We ran LAK on r2SCAN geometries on an O atom (bonded to 2 Ga and 1 Zn; 3.09 Å from the defect) at an O vacancy (charge +2; the missing O was bonded to 1 In and 2 Ga; nearest metals In at 1.9 Å, Ga at 2.2 Å, Ga at 2.7 Å, Ga at 3.4 Å and Ga at 3.5 Å) in amorphous In-Ga-Zn-O (In:Ga:Zn = 3:2:1) (remark: such values missed their lab check; a learned potential made the glass; includes a lasting rearrangement of the glass) and found that its ¹⁷O C_Q is 4.66 MHz.

When an O atom (bonded to 2 In and 2 Ga at 1.89 to 2.47 Å) in amorphous In-Ga-Zn-O (In:Ga:Zn = 1:4:1) (melt-quench model no. 8, without defects) is calculated with r2SCAN with semicore states (remark: such values missed their lab check; a learned potential made the glass), the ¹⁷O C_Q is 3.81 MHz.

When an O atom (bonded to 1 In and 2 Ga at 1.86 to 2.17 Å) in amorphous In-Ga oxide (In:Ga = 1:2) (defect-free, quenched sample 7) is calculated with r2SCAN with semicore states (remark: such values missed their lab check; a learned potential made the glass), the ¹⁷O C_Q is 4.50 MHz.

We ran LAK on r2SCAN geometries on an O atom (bonded to 2 Ga and 1 Zn; 3.78 Å from the defect) at an O vacancy with one H 2.6 Å away (charge -1; as H on metal; the missing O was bonded to 3 In; the metals nearest to the vacant site are In at 1.5 Å, In at 2.0 Å, In at 2.3 Å, Ga at 3.1 Å and Zn at 3.2 Å) in amorphous In-Ga-Zn-O (In:Ga:Zn = 2:3:1) (remark: such values missed their lab check; a learned potential made the glass; metals trap two of the electrons, and in HSE06 such forms are almost never as stable as charge +1) and found that its ¹⁷O C_Q is 4.14 MHz.

We ran LAK on r2SCAN geometries on an O atom (bonded to 1 In, 1 Ga and 1 Zn; 3.92 Å from the defect) at an O vacancy with one H 3.9 Å away (charge -1; as H on metal; the missing O was bonded to 1 In and 2 Ga; the metals nearest to the vacant site are In at 1.4 Å, Ga at 1.7 Å, Zn at 2.2 Å, Ga at 2.8 Å and Zn at 3.6 Å) in amorphous In-Ga-Zn-O (In:Ga:Zn = 1:2:1) (remark: such values missed their lab check; a learned potential made the glass; metals trap two of the electrons, and in HSE06 such forms are almost never as stable as charge +1; the sign means little, as η is near 1) and found that its ¹⁷O C_Q is -3.20 MHz.

We ran LAK on r2SCAN geometries on an O atom (bonded to 1 In, 2 Ga and 1 Zn; 3.82 Å from the defect) at an O vacancy holding one H (charge -1; as H on metal; the missing O was bonded to 1 In and 2 Ga; nearest metals Ga at 1.9 Å, Ga at 2.0 Å, In at 2.3 Å, In at 3.0 Å and Zn at 3.5 Å) in amorphous In-Ga-Zn-O (In:Ga:Zn = 2:1:1) (remark: such values missed their lab check; a learned potential made the glass; it may ionize in a larger cell; metals trap two of the electrons, and in HSE06 such forms are almost never as stable as charge +1) and found that its ¹⁷O C_Q is -2.53 MHz.

We ran LAK on r2SCAN geometries on an O atom (bonded to 3 Ga; 3.04 Å from the defect) at interstitial H (charge +1; as a hydroxyl; nearest metals Ga at 2.3 Å, Zn at 2.3 Å, Ga at 2.7 Å, Ga at 3.0 Å and Ga at 3.6 Å) in amorphous gallium-zinc oxide (5:1 Ga:Zn) (remark: such values missed their lab check; a learned potential made the glass) and found that its ¹⁷O C_Q is 5.28 MHz.

We ran HSE06 on r2SCAN geometries on an O atom (bonded to 4 Zn; 2.82 Å from the defect) at an O vacancy (charge 0; the missing O was bonded to 1 Ga and 2 Zn; nearest metals Zn at 1.6 Å, Zn at 1.6 Å, Ga at 1.6 Å, Zn at 3.2 Å and Zn at 3.4 Å) in amorphous gallium-zinc oxide (1:5 Ga:Zn) (remark: such values missed their lab check; a learned potential made the glass) and found that its ¹⁷O C_Q is 2.23 MHz.

When an O atom (bonded to 4 Ga; 2.75 Å from the defect) at an O vacancy (charge +2; the missing O was bonded to 1 In and 2 Ga; nearest metals Ga at 2.2 Å, In at 2.3 Å, Ga at 2.7 Å, Ga at 2.9 Å and Ga at 3.3 Å) in amorphous indium-gallium oxide (1:5 In:Ga) is calculated with HSE06 on r2SCAN geometries (remark: such values missed their lab check; a learned potential made the glass), the ¹⁷O C_Q is -4.12 MHz.

We ran r²SCAN on an O atom (bonded to 4 In; 2.76 Å from the defect) at an O vacancy (charge 0; the missing O was bonded to 4 In; nearest metals In at 1.7 Å, In at 1.9 Å, In at 2.3 Å, In at 2.4 Å and Ga at 3.5 Å) in amorphous indium-gallium oxide (2:1 In:Ga) (remark: such values missed their lab check; a learned potential made the glass; it may ionize in a larger cell; the sign means little, as η is near 1) and found that its ¹⁷O C_Q is -3.36 MHz and its asymmetry parameter η of the electric field gradient tensor is 0.93.

When an O atom (bonded to 1 In, 1 Ga and 2 Zn; 3.57 Å from the defect) at an O vacancy (charge +2; the missing O was bonded to 2 In and 2 Zn; nearest metals Zn at 2.3 Å, In at 2.3 Å, In at 2.4 Å, Zn at 2.9 Å and Zn at 3.2 Å) in amorphous In-Ga-Zn-O (In:Ga:Zn = 1:1:2) is calculated with LAK on r2SCAN geometries (remark: such values missed their lab check; a learned potential made the glass; includes a lasting rearrangement of the glass), the ¹⁷O C_Q is 4.00 MHz.

When an O atom (bonded to 1 Ga and 2 Zn; 3.86 Å from the defect) at interstitial H (charge -1; as a hydroxyl; nearest metals Zn at 2.4 Å, Zn at 2.4 Å, Ga at 2.5 Å, Zn at 2.9 Å and Zn at 3.1 Å) in amorphous Ga-Zn oxide (Ga:Zn = 1:2) is calculated with HSE06 on r2SCAN geometries (remark: such values missed their lab check; a learned potential made the glass; metals trap two of the electrons, and in HSE06 such forms are almost never as stable as charge +1; includes a lasting rearrangement of the glass), the ¹⁷O C_Q is 4.81 MHz.

We ran HSE06 on r2SCAN geometries on an O atom (bonded to 3 Ga; 3.05 Å from the defect) at interstitial H (charge -1; as H on metal; nearest metals Ga at 1.5 Å, Ga at 2.6 Å, Ga at 3.4 Å, Ga at 3.4 Å and Ga at 3.5 Å) in amorphous Ga₂O₃ (remark: such values missed their lab check; a learned potential made the glass; usually not the lowest form at this charge) and found that its ¹⁷O C_Q is -5.20 MHz.

When an O atom (bonded to 4 In; 2.78 Å from the defect) at an O vacancy holding two H (charge 0; as two H on metals; the missing O was bonded to 4 In; nearest metals In at 1.9 Å, In at 2.1 Å, In at 2.4 Å, In at 2.6 Å and In at 3.4 Å) in amorphous indium-zinc oxide (2:1 In:Zn) is calculated with LAK on r2SCAN geometries (remark: such values missed their lab check; a learned potential made the glass), the ¹⁷O C_Q is -2.51 MHz.

We ran LAK on r2SCAN geometries on an O atom (bonded to 3 In and 1 Ga at 1.97 to 2.32 Å) in amorphous In-Ga oxide (In:Ga = 3:1) (defect-free, quenched sample 6) (remark: such values missed their lab check; a learned potential made the glass) and found that its ¹⁷O C_Q is 2.23 MHz.

We ran r2SCAN with semicore states on an O atom (bonded to 1 Ga and 2 Zn at 1.86 to 2.00 Å) in amorphous Ga-Zn oxide (Ga:Zn = 2:1) (defect-free, quenched sample 3) (remark: such values missed their lab check; a learned potential made the glass) and found that its ¹⁷O C_Q is 4.40 MHz.

When an O atom (bonded to 2 In and 2 Zn; 3.22 Å from the defect) at an O vacancy (charge +2; the missing O was bonded to 3 In and 1 Zn; nearest metals In at 2.3 Å, In at 2.3 Å, In at 2.4 Å, Zn at 2.8 Å and Zn at 3.3 Å) in amorphous In-Ga-Zn oxide (In:Ga:Zn = 2:1:3) is calculated with r²SCAN (remark: such values missed their lab check; a learned potential made the glass; the sign means little, as η is near 1), the ¹⁷O C_Q is 1.16 MHz and the asymmetry parameter η of the electric field gradient tensor is 0.97.

When an O atom (bonded to 2 In and 2 Zn at 1.99 to 2.19 Å) in amorphous In-Ga-Zn-O (In:Ga:Zn = 1:1:4) (melt-quench model no. 5, without defects) is calculated with LAK on r2SCAN geometries (remark: such values missed their lab check; a learned potential made the glass), the ¹⁷O C_Q is 3.14 MHz.

When an O atom (bonded to 4 In; 4.00 Å from the defect) at an O vacancy with one H 2.4 Å away (charge -1; as H on metal; the missing O was bonded to 2 In and 2 Zn; the metals nearest to the vacant site are In at 1.8 Å, Zn at 2.2 Å, In at 2.4 Å, Zn at 2.4 Å and Zn at 3.5 Å) in amorphous indium-zinc oxide (1:2 In:Zn) is calculated with r²SCAN (remark: such values missed their lab check; a learned potential made the glass; it may ionize in a larger cell; metals trap two of the electrons, and in HSE06 such forms are almost never as stable as charge +1), the ¹⁷O C_Q is 2.35 MHz and the asymmetry parameter η of the electric field gradient tensor is 0.54.

When an O atom (bonded to 1 In and 2 Ga at 1.86 to 2.09 Å) in amorphous indium-gallium oxide (1:1 In:Ga) (melt-quench model no. 8, without defects) is calculated with LAK on r2SCAN geometries (remark: such values missed their lab check; a learned potential made the glass), the ¹⁷O C_Q is 5.39 MHz.

We ran r²SCAN on an O atom (bonded to 1 Ga and 3 Zn; 3.01 Å from the defect) at an O vacancy with one H 2.1 Å away (charge -1; as H on metal; the missing O was bonded to 1 In, 1 Ga and 1 Zn; the metals nearest to the vacant site are Zn at 1.5 Å, Ga at 1.6 Å, In at 2.4 Å, Ga at 3.1 Å and Zn at 3.3 Å) in amorphous In-Ga-Zn-O (In:Ga:Zn = 1:3:2) (remark: such values missed their lab check; a learned potential made the glass; the structure isn't a minimum in HSE06; metals trap two of the electrons, and in HSE06 such forms are almost never as stable as charge +1) and found that its ¹⁷O C_Q is -3.47 MHz and its asymmetry parameter η of the electric field gradient tensor is 0.75.

When an O atom (bonded to 1 In and 3 Zn at 1.93 to 2.16 Å) (the higher in coupling of 2 such) in amorphous In-Ga-Zn oxide (In:Ga:Zn = 5:1:6) (defect-free, quenched sample 6) is calculated with r2SCAN with semicore states (remark: such values missed their lab check; a learned potential made the glass), the ¹⁷O C_Q is 2.51 MHz.

When an O atom (bonded to 3 In and 1 Zn; to 2 In and 1 Zn without the defect; 3.73 Å from the defect) at an O vacancy holding one H (charge +1; as H on metal; the missing O was bonded to 1 In and 3 Zn; nearest metals Zn at 2.0 Å, In at 2.2 Å, Zn at 2.3 Å, In at 3.0 Å and Zn at 3.1 Å) in amorphous indium-zinc oxide (1:1 In:Zn) is calculated with r²SCAN (remark: such values missed their lab check; a learned potential made the glass; includes a lasting rearrangement of the glass), the ¹⁷O C_Q is 3.09 MHz and the asymmetry parameter η of the electric field gradient tensor is 0.16.

When an O atom (bonded to 2 In, 1 Ga and 1 Zn; 3.91 Å from the defect) at interstitial H (charge +1; as a hydroxyl; nearest metals In at 2.6 Å, Zn at 2.7 Å, In at 2.7 Å, Ga at 2.7 Å and In at 3.0 Å) in amorphous In-Ga-Zn-O (In:Ga:Zn = 2:1:2) is calculated with r²SCAN (remark: such values missed their lab check; a learned potential made the glass), the ¹⁷O C_Q is -2.82 MHz and the asymmetry parameter η of the electric field gradient tensor is 0.73.

We ran r2SCAN with semicore states on an O atom (bonded to 4 In at 2.18 to 2.30 Å) in amorphous In-Ga-Zn oxide (In:Ga:Zn = 5:1:3) (defect-free, quenched sample 5) (remark: such values missed their lab check; a learned potential made the glass) and found that its ¹⁷O C_Q is 1.39 MHz.

We ran LAK on r2SCAN geometries on an O atom (bonded to 4 In at 2.10 to 2.42 Å) in amorphous indium-zinc oxide (5:1 In:Zn) (melt-quench model no. 6, without defects) (remark: such values missed their lab check; a learned potential made the glass) and found that its ¹⁷O C_Q is 3.43 MHz.

When an O atom (bonded to 1 Ga and 2 Zn; 2.79 Å from the defect) at an O vacancy holding one H (charge -1; as H on metal; the missing O was bonded to 2 Ga and 2 Zn; nearest metals Ga at 1.7 Å, Zn at 2.1 Å, Ga at 2.3 Å, Zn at 2.4 Å and Zn at 2.8 Å) in amorphous gallium-zinc oxide (1:1 Ga:Zn) is calculated with HSE06 on r2SCAN geometries (remark: such values missed their lab check; a learned potential made the glass; it may ionize in a larger cell; metals trap two of the electrons), the ¹⁷O C_Q is 5.22 MHz.

We ran LAK on r2SCAN geometries on an O atom (bonded to 1 In, 1 Ga and 1 Zn; 3.37 Å from the defect) at an O vacancy (charge 0; the missing O was bonded to 1 Ga and 3 Zn; nearest metals Ga at 1.4 Å, Zn at 1.7 Å, Zn at 1.8 Å, Zn at 2.5 Å and Zn at 3.5 Å) in amorphous In-Ga-Zn-O (In:Ga:Zn = 1:3:6) (remark: such values missed their lab check; a learned potential made the glass) and found that its ¹⁷O C_Q is 4.56 MHz.

When an O atom (bonded to 2 In and 2 Zn; 3.33 Å from the defect) at interstitial H (charge +1; as a hydroxyl; nearest metals Zn at 2.4 Å, Zn at 2.6 Å, Zn at 2.6 Å, Zn at 2.8 Å and Zn at 2.9 Å) in amorphous indium-zinc oxide (1:5 In:Zn) is calculated with HSE06 on r2SCAN geometries (remark: such values missed their lab check; a learned potential made the glass; includes a lasting rearrangement of the glass), the ¹⁷O C_Q is -2.03 MHz.

When an O atom (bonded to 2 In and 1 Zn at 1.98 to 2.13 Å) in amorphous In-Ga-Zn oxide (In:Ga:Zn = 4:1:1) (defect-free, quenched sample 5) is calculated with LAK on r2SCAN geometries (remark: such values missed their lab check; a learned potential made the glass), the ¹⁷O C_Q is 2.66 MHz.

When an O atom (bonded to 2 In and 1 Zn; 3.98 Å from the defect) at an O vacancy with one H 2.2 Å away (charge -1; as H on metal; the missing O was bonded to 2 In and 1 Zn; the metals nearest to the vacant site are In at 1.6 Å, Zn at 1.7 Å, In at 2.4 Å, Ga at 3.3 Å and In at 3.5 Å) in amorphous In-Ga-Zn-O (In:Ga:Zn = 3:1:1) is calculated with HSE06 on r2SCAN geometries (remark: such values missed their lab check; a learned potential made the glass; it may ionize in a larger cell; metals trap two of the electrons, and in HSE06 such forms are almost never as stable as charge +1), the ¹⁷O C_Q is 3.89 MHz.

When an O atom (bonded to 4 In at 2.12 to 2.28 Å) (the higher in coupling of 2 such) in amorphous In₂O₃ (melt-quench model no. 7, without defects) is calculated with r2SCAN with semicore states (remark: such values missed their lab check; a learned potential made the glass), the ¹⁷O C_Q is 2.23 MHz.